We ran GGA-PBEsol on TiYSi in P4/nmm and found that its rigidity modulus is 48 GPa and its elastic modulus is 124 GPa. We ran r²SCAN+rVV10 on PdNiTe3 in P63mc and found that its rigidity modulus is 27 GPa and its elastic modulus is 70 GPa.